A surface Hf atom (bonded to 4 O and 2 F, and to N of the adsorbate; 3.3 Å below the adsorbate-free surface's top heavy atom) beside intact adsorbed N2H4 on a-HfO2 with F coverage of 6.7 nm⁻² (areal coverage of 0.84 per square nanometer) was studied in r2SCAN+rVV10 (remark: one small patch, and a learned potential made the glass; the surface is metastable, as it has a lower form; a bond of the surface opens), where its minimum Hf–O bond length equals 1.99 Å, its longest Hf-O bond distance equals 2.18 Å, its minimum Hf–F bond length equals 2.11 Å, its longest Hf-F bond distance equals 2.12 Å and its r(Hf_surf–N_ads) equals 2.46 Å.
Within HISS + one-dimensional multiphonon theory with HSE06 coupling, H in an interstitial position adjacent to a Si vacancy in beta-Si3N4 [#176] (net spin moment: 0 μB for charge -1, 1 μB for charge -2, metastable defect configuration for charge -2) (remark: a lower electronic state was found; one charge is never the lowest (negative U); one vibration describes it poorly; near or past the s-wave limit, so it only shows fast capture; such values missed their lab check badly, and real capture can be far faster) is found to have a direct nonradiative multiphonon hole capture cross section at T = 300 K, initial charge state -2 of 3e-13 cm².
Within r2SCAN on r2SCAN+rVV10 geometries, 2H-MoSe2 (P63/mmc) with a substitutional Sb_Se density of 3.2×10²⁰ cm⁻³ (1% of the Se sublattice) (charge-neutral periodic doped supercell of the layered bulk, at the pristine r2SCAN+rVV10 lattice parameters) (remark: not checked against measurements) is found to have a change in the hole Fermi energy due to spin-orbit coupling (measured down from the valence band edge, rigid-band undoped host, same hole count) of 0.001 eV.
Ga-site Rh in GaN (charge 0, spin 1, about C3v symmetry, nucleus: Ga with 4 N at 1.92 to 1.95 Å, 3.22 Å from the atom with the most spin, mean of 6 alike) was studied in PBEsol on HSE06 geometries, where its e²qQ/h for ⁶⁹Ga equals -5.55 MHz and its net spin within the atom's Voronoi cell equals 0.014 electrons.
Al-site Si adjacent to Al-site Ga in AlN (charge +1, atom: Ga with 4 N at 1.93 to 2.00 Å, part of the defect) was studied in PBEsol ΔSCF on r2SCAN geometries (remark: such values missed their lab check, which had only other elements), where its ΔEB(Ga 2p) relative to Ga_Al (q = 0) equals 0.59 eV.
Within harmonic transition-state theory on RPBE//rev-vdW-DF2, the reaction CH3CH2OH* → CH2CH2OH* + H* on Rh(111) precovered with 1.9 (MeCp) per nm² (1.57 nm² cell) is found to have a log10 kb (s⁻¹ per site, unit coverages) at 300 °C of 8.0.
Within r²SCAN, an O atom (bonded to 3 In; to 3 In and 1 Zn without the defect; 2.84 Å from the defect) at an O vacancy (charge +2; the missing O was bonded to 2 In and 2 Zn; nearest metals In at 2.1 Å, In at 2.2 Å, Zn at 2.4 Å, Zn at 2.7 Å and Zn at 3.3 Å) in amorphous In-Zn oxide (In:Zn = 1:1) (remark: not checked against measurements; a learned potential made the glass; without the cell's charged background, about 0.2 eV higher per unit of positive charge; with the core hole its sign may differ) is found to have a ΔEB(O 1s, initial state) with respect to the pristine-film O average of -0.36 eV and a ΔEB(O 1s, initial state) with respect to the same site in the defect-free cell of -0.33 eV.
Within HSE06 on r2SCAN geometries, an O atom (bonded to 2 In and 1 Zn at 1.96 to 2.11 Å) in amorphous In-Ga-Zn-O (In:Ga:Zn = 5:1:6) (no defects, quench #7) (remark: such values missed their lab check; a learned potential made the glass; the sign means little, as η is near 1) is found to have a ¹⁷O NMR quadrupolar coupling parameter C_Q of -5.26 MHz.
An O atom (bonded to 2 In and 1 Zn at 1.91 to 2.14 Å) in amorphous In-Ga-Zn-O (In:Ga:Zn = 10:1:1) (no defects, quench #6) was studied in r²SCAN (remark: such values missed their lab check; a learned potential made the glass), where its ¹⁷O NMR quadrupolar coupling parameter C_Q equals -2.86 MHz and its EFG asymmetry parameter η equals 0.63.
A Ga atom (bonded to 5 O; 2.49 Å from the defect) at interstitial H (charge +1; as a hydroxyl; nearest metals Ga at 2.5 Å, In at 2.6 Å, In at 2.8 Å, In at 3.1 Å and In at 3.3 Å) in amorphous In-Ga-Zn-O (In:Ga:Zn = 3:2:1) was studied in r²SCAN (remark: such values missed their lab check; a learned potential made the glass), where its nuclear quadrupole coupling constant C_Q of ⁷¹Ga equals -13.7 MHz and its EFG asymmetry parameter η equals 0.21.
Within r2SCAN on r2SCAN+rVV10 geometries, the reaction Si-H + HBr → Si-Br + H2 of one molecule with one Si-H bond in hydrogenated a-Si containing 10 atomic percent hydrogen (represented by H12Si108) (cleaving one typical 1.5 Å bond, attacked Si center with r_Si–H = 1.50 Å and r_Si–Si = 2.33/2.35/2.48 Å, leaving H coordinated by 1 Si) (remark: not checked against measurements; a learned potential made the glass; some cells of the glass have a lower form) is found to have a pre-reactive complex energy relative to the separated reactants (free molecule and empty glass) of 1.44 eV.
Within RPBE//r2SCAN+rVV10, the reaction SiH4(g) + H* → SiH3* + H2(g) (exchange with a surface group; the molecule's H atom bonds to the surface group's H atom, and the rest of the molecule stays on the surface) at a surface P atom on H-covered In0.5Ga0.5P(001)-2×2 (one H on each dimer, 1.28 nm² cell) (remark: not checked against measurements; one random arrangement of the alloy) is found to have an energy of the separated products relative to the separated reactants of 0.08 eV, a reaction energy ΔE, separated reactants → separated products, at the most favorable site found of -0.08 eV, an energy of reaction from isolated reactants to adsorbed products, before any product desorbs of 0.08 eV and an energy needed to release the adsorbed product into the gas phase of 0.00 eV.
a bilayer of BiTeI (Te-Bi-I from the bottom) on BiTeI (I-Bi-Te from the bottom) sliding from AcB CaB to AcB AbC stacking (sites lettered from the bottom, anions in capitals) was studied in r2SCAN+rVV10 (remark: not checked against measurements), where its activation energy per unit area for layer sliding equals 1.552 meV Å⁻², its ideal interlayer shear strength equals 316 MPa, its monolayer 2D elastic constant C11 equals 31.5 N/m and its monolayer 2D elastic constant C12 equals 8.8 N/m.
Within r2SCAN ΔSCF on r2SCAN+rVV10 geometries, an O atom (bonded to C and Ti) of intact adsorbed Ti(OMe)4 on pristine iridium (111) substrate (areal coverage of 0.98 per square nanometer) (remark: its lab check passed, but had no case like this) is found to have a binding energy of the O 1s photoemission line (zero at the Fermi level, calibrated using one measured line) of 530.85 eV.
An ordered monolayer of the amine C4H11N (R-NH2 → RNH2*, R = butyl) on pristine (0001) facet of Ti (coverage 4.49 molecules nm⁻², 1 per surface cell) was studied in optB88-vdW on rev-vdW-DF2 geometries (remark: this kind of calculation missed its lab check; r2SCAN+rVV10's magnetism here may be an artefact; such changes were mostly too negative; noisy by about 0.05 eV; without spin, though the layer may be magnetic), where its change in work function after coating (Δφ) equals -2.66 eV.
Diffusion of interstitial Al in cubic NiSi2 [#225] was studied in RPBE on r2SCAN geometries (remark: not checked against measurements), where its 3D migration barrier equals 1.33 eV and its dissolution energy of Al at the rate-limiting saddle point (reference: bulk aluminum) equals 4.21 eV.